Calculated properties

La2InSe4Cl [C2/m] / r2SCAN+rVV10 / mean atomic volume: 26 A^3/atom
Y6OsCdZn [Immm] / DFT-r2SCAN / net magnetic moment μ: 0.1 μB/atom